Calculated properties

VF3·3H2O (#160) by r2SCAN+U+rVV10 → Neel temperature 0.94 K, magnetic ordering temperature in the mean-field approximation 1.3 K, ΘCW -1.4 K, bandwidth of the spin-wave dispersion 0.35 meV, highest magnon speed 0.16 km/s, slowest magnon speed 0.13 km/s